Calculated properties

[transition-state theory on optB88-vdW//r²SCAN+rVV10] methylated amorphous SiO2 with 2.8 × 10¹⁴ Si-CH3/cm² and 1.4 × 10¹⁴ OH/cm² (SiOCH model), reaction [C4H9O3P]H* + RuO4 → [C4H9O3P]ORuO2(OH)* at a full inhibitor layer of butylphosphonic acid (bound by BuPO3H2 + OH* → PC4H10O3* + H2O; 0.7 per nm²), 1.45 nm² cell, gas at 10 Pa (remark: not checked against measurements; one patch of a glass that a learned potential made; the slab may have a lower form; with estimated vibrations): log10(net TOF / s⁻¹) at 150 °C, without competing reactions = -5.2, log10(net TOF / s⁻¹) at 250 °C, without competing reactions = -4.0, log10(net TOF / s⁻¹) at 350 °C, without competing reactions = -3.5
[transition-state theory on rev-vdW-DF2//r²SCAN+rVV10] (3 NH2 + 1 NH3) per 4 top Al atoms on AlN(0001), reaction Ru(cymene)(chd) → Ru(cymene)* + chd (Ru(cymene)(chd) = (1,3-cyclohexadiene)(p-cymene)ruthenium), 1.00 nm² cell, gas at 10 Pa (remark: this method missed its lab check on sticking probabilities; a lower path may exist; an upper limit; crowded by its periodic images; from a constrained structure, not a true saddle; the polar slab has an unscreened field; with estimated vibrations): log10(net TOF / s⁻¹) at 150 °C, without competing reactions = -26.3, log10(net TOF / s⁻¹) at 250 °C, without competing reactions = -21.6, log10(net TOF / s⁻¹) at 350 °C, without competing reactions = -18.5, log10(net TOF / s⁻¹) at 450 °C, without competing reactions = -16.2
[transition-state theory on optB88-vdW//r²SCAN+rVV10] bare C54-TiSi2(001), reaction MoOCl4 → MoOCl2* + Cl* + Cl* (in which further bonds part too), 1.57 nm² cell, gas at 10 Pa (remark: r2SCAN+rVV10 missed its lab check on sticking probabilities; a lower, reacted state exists; an upper limit; no saddle was found; other bonds change too; the slab has a lower form): log10(net TOF / s⁻¹) at 150 °C, without competing reactions = 4.2, log10(net TOF / s⁻¹) at 250 °C, without competing reactions = 4.2, log10(net TOF / s⁻¹) at 350 °C, without competing reactions = 4.1, log10(net TOF / s⁻¹) at 450 °C, without competing reactions = 4.1
[transition-state theory on optB88-vdW//r²SCAN+rVV10] bare Ru(0001), reaction AlMe3 → AlMe2* + Me* (AlMe3 = trimethylaluminium) at a full inhibitor layer of butanethiol (bound by BuSH → C4H9S* + ½ H2; 5.7 per nm²), 1.57 nm² cell, gas at 10 Pa (remark: not checked against measurements; from a constrained structure, not a true saddle; the inhibitors move aside, over an unknown barrier; the product can fall back, so it assumes a further step that takes 1 s; the top may be a constrained point on the way into the layer; with estimated vibrations): log10(net TOF / s⁻¹) at 150 °C, without competing reactions = -19.4, log10(net TOF / s⁻¹) at 250 °C, without competing reactions = -18.2, log10(net TOF / s⁻¹) at 350 °C, without competing reactions = -17.6
[transition-state theory on rev-vdW-DF2//r²SCAN+rVV10] Si0.5Ge0.5(100)-(2×1) with the dangling bond of each dimer atom saturated by one Cl, reaction SiH2Cl2 → SiH2Cl* + Cl* (opening one of the surface's Si-Ge bonds), 1.22 nm² cell, gas at 10 Pa (remark: this method missed its lab check on sticking probabilities; a lower path may exist; one random arrangement of the alloy; the product can fall back, so it assumes a further step that takes 1 s; with estimated vibrations): log10(net TOF / s⁻¹) at 150 °C, without competing reactions = -27.0, log10(net TOF / s⁻¹) at 250 °C, without competing reactions = -24.3, log10(net TOF / s⁻¹) at 350 °C, without competing reactions = -22.5, log10(net TOF / s⁻¹) at 450 °C, without competing reactions = -21.2
[transition-state theory on r²SCAN+rVV10] bare (110) face of tungsten, reaction Hhfac → hfac* + H* (by O-H scission; Hhfac = hexafluoroacetylacetone (enol)), 1.13 nm² cell, gas at 10 Pa (remark: this method missed its lab check on sticking probabilities): log10(net TOF / s⁻¹) at 150 °C, without competing reactions = 4.1, log10(net TOF / s⁻¹) at 250 °C, without competing reactions = 4.2, log10(net TOF / s⁻¹) at 350 °C, without competing reactions = 4.2, log10(net TOF / s⁻¹) at 450 °C, without competing reactions = 4.1
[transition-state theory on rev-vdW-DF2//r²SCAN+rVV10] bare Mo(110), reaction Hacac → acac* + H* (by O-H scission; Hacac = acetylacetone (enol)), 1.12 nm² cell, gas at 10 Pa (remark: this method missed its lab check on sticking probabilities; with estimated vibrations): log10(net TOF / s⁻¹) at 150 °C, without competing reactions = 4.4, log10(net TOF / s⁻¹) at 250 °C, without competing reactions = 4.4, log10(net TOF / s⁻¹) at 350 °C, without competing reactions = 4.3, log10(net TOF / s⁻¹) at 450 °C, without competing reactions = 4.3
[transition-state theory on r²SCAN+rVV10] bare TiN(100), reaction Ru(tmm)(CO)3 → Ru(tmm)(CO)2* + CO* (Ru(tmm)(CO)3 = tricarbonyl(trimethylenemethane)ruthenium) at a full inhibitor layer of CF3COOH (bound by CF3COOH → C2O2F3* + ½ H2; 5.6 per nm²), less one molecule per cell,, 1.78 nm² cell, gas at 10 Pa (remark: not checked against measurements; from a constrained structure, not a true saddle; its electronic state is in doubt; the product can fall back, so it assumes a further step that takes 1 s; with estimated vibrations): log10(net TOF / s⁻¹) at 150 °C, without competing reactions = -17.1, log10(net TOF / s⁻¹) at 250 °C, without competing reactions = -16.4, log10(net TOF / s⁻¹) at 350 °C, without competing reactions = -15.9
[transition-state theory on rev-vdW-DF2//r²SCAN+rVV10] NH2/NH-terminated amorphous Si3N4 (4.3 NH2/nm², 4.3 NH/nm²), reaction Si(nBu)(OH)3 → C4H11O3Si* + H* (by O-H scission, opening one of the surface's Si-N bonds; Si(nBu)(OH)3 = butyltrihydroxysilane), 1.16 nm² cell, gas at 10 Pa (remark: this method missed its lab check on sticking probabilities; crowded by its periodic images; its edge-sharing tetrahedra may be unusually reactive; one patch of a glass that a learned potential made; the product can fall back, so it assumes a further step that takes 1 s; the slab has a lower form): log10(net TOF / s⁻¹) at 150 °C, without competing reactions = -0.3, log10(net TOF / s⁻¹) at 250 °C, without competing reactions = -1.0, log10(net TOF / s⁻¹) at 350 °C, without competing reactions = -2.6, log10(net TOF / s⁻¹) at 450 °C, without competing reactions = -4.6
[transition-state theory on HSE06-D3(BJ)//r²SCAN+rVV10] amorphous Al2O3 with 7.2 OH per nm², reaction C10H23OSi* + H* → C10H24OSi at a full inhibitor layer of (dimethylamino)dimethyl(octyl)silane (bound by SiMe2(nOct)(NMe2) + H* → SiC10H23* + C2H7N; 2.7 per nm²), 1.11 nm² cell (remark: r2SCAN+rVV10 missed its lab check on layers' densities and losses; crowded by its periodic images; one patch of a glass that a learned potential made; the loss may only thin the layer; the slab has a lower form): log10(net TOF / s⁻¹) at 150 °C, without competing reactions = -2.2, log10(net TOF / s⁻¹) at 250 °C, without competing reactions = 2.3, log10(net TOF / s⁻¹) at 350 °C, without competing reactions = 5.3, log10(net TOF / s⁻¹) at 450 °C, without competing reactions = 7.4
[transition-state theory on optB88-vdW//r²SCAN+rVV10] bare Cu(111), reaction PhCOOH → C7H5O2* + H* (by C-H scission; PhCOOH = benzoic acid), 0.88 nm² cell, gas at 10 Pa (remark: r2SCAN+rVV10 missed its lab check on sticking probabilities; assumes that the H is carried off; with estimated vibrations): log10(net TOF / s⁻¹) at 150 °C, without competing reactions = -10.3, log10(net TOF / s⁻¹) at 250 °C, without competing reactions = -8.4, log10(net TOF / s⁻¹) at 350 °C, without competing reactions = -7.1, log10(net TOF / s⁻¹) at 450 °C, without competing reactions = -6.1
[transition-state theory on HSE06-D3(BJ)//r²SCAN+rVV10] bare Ge(100), with buckled dimers (p(2×2)), reaction BCl3 → BCl2* + Cl*, 1.28 nm² cell, gas at 10 Pa (remark: r2SCAN+rVV10 missed its lab check on sticking probabilities; a by-product's leaving isn't counted; a lower path may exist; no saddle was found; the adsorbed molecule has a nearly broken bond; the product can fall back, so it assumes a further step that takes 1 s): log10(net TOF / s⁻¹) at 150 °C, without competing reactions = 3.9, log10(net TOF / s⁻¹) at 250 °C, without competing reactions = 1.0, log10(net TOF / s⁻¹) at 350 °C, without competing reactions = -1.0, log10(net TOF / s⁻¹) at 450 °C, without competing reactions = -2.4
[transition-state theory on r²SCAN+rVV10] hydroxylated monoclinic ZrO2(-111) facet bearing 4.5 bridging OH groups per square nanometer, reaction O-H* + Ru(EtCp)2 → O-Ru(EtCp)* + EtCpH (Ru(EtCp)2 = bis(ethylcyclopentadienyl)ruthenium) at a full inhibitor layer of butanal (bound by butanal + H* → C4H9O*; 3.0 per nm²), 1.33 nm² cell, gas at 10 Pa (remark: not checked against measurements; from a constrained structure, not a true saddle; the final products' energy is unknown; with estimated vibrations): log10(net TOF / s⁻¹) at 150 °C, without competing reactions = -40.3, log10(net TOF / s⁻¹) at 250 °C, without competing reactions = -32.9, log10(net TOF / s⁻¹) at 350 °C, without competing reactions = -27.9
[transition-state theory on optB88-vdW//r²SCAN+rVV10] amorphous HfO2 with 6.7 OH per nm², reaction aniline → aniline* (which only swaps a proton with the surface), 1.19 nm² cell, gas at 10 Pa (remark: r2SCAN+rVV10 missed its lab check on sticking probabilities; one patch of a glass that a learned potential made; other bonds change too; the product can fall back, so it assumes a further step that takes 1 s; the saddle may be that of another motion; the step only swaps a proton, and leaves the molecule whole; with estimated vibrations): log10(net TOF / s⁻¹) at 150 °C, without competing reactions = -0.4, log10(net TOF / s⁻¹) at 250 °C, without competing reactions = -1.0, log10(net TOF / s⁻¹) at 350 °C, without competing reactions = -3.1, log10(net TOF / s⁻¹) at 450 °C, without competing reactions = -4.6
[transition-state theory on ωB97M-V//r²SCAN+rVV10] amorphous TiO2 film surface with an areal OH density of 4.1/nm², reaction O-H* + Si(nPr)(OMe)3 → O-Si(nPr)(OMe)2* + MeOH (Si(nPr)(OMe)3 = trimethoxy(propyl)silane), 1.46 nm² cell, gas at 10 Pa (remark: r2SCAN+rVV10 missed its lab check on sticking probabilities; one patch of a glass that a learned potential made; the saddle covers only part of the step; the saddle may be that of another motion; with estimated vibrations): log10(net TOF / s⁻¹) at 150 °C, without competing reactions = 3.5, log10(net TOF / s⁻¹) at 250 °C, without competing reactions = 1.9, log10(net TOF / s⁻¹) at 350 °C, without competing reactions = 0.7, log10(net TOF / s⁻¹) at 450 °C, without competing reactions = -0.1